Calculated properties

thermal ALD of Pt on Pt(111) using Pt(CH₃)₂(COD) followed by N₂H₄ (doses: 10 Pa for 2 s then 100 Pa for 10 s, with 5 s purges, cod: 1,5-cyclooctadiene) was studied in a mean-field microkinetic model on rev-vdW-DF2 (worse than guessing on published processes) (remark: this model missed its lab check; the precursor already loosens a ligand as it lands; the model has no sink for the precursor's carbon, so any that stays limits growth; self-limited growth), where its net Pt growth per cycle (400 °C) equals 2.5 atoms/nm².